Simulation summary

Task: estimate the r²SCAN result for ordered BiSbS1.5Te1.5 (010) (space group Cm, no. 8) (6.2 Å film) (remark: doubtful: the cell's symmetry or starting geometry may have kept it from a lower structure).
Answer: calculated minimum vertical band gap 0.449 eV

Q: What does GGA-PBEsol give for a nanosheet of BN?
A: The electron affinity χ is 1.25 eV.